Computed values

At the rev-vdW-DF2 level, CCHCHCHC* → CHCHC* + CHC* on the Al/Cu-terminated θ-CuAl₂(101) surface (remark: this method missed its lab check; the barrier may be too low, as DFT didn't follow the whole path) shows an activation barrier from the adsorbed reactant of 1.31 eV.